DFT results

At the mBJ level, Li3PH2 in Pmc2_1, #26 shows a calculated TB-mBJ bandgap of 2.62 eV.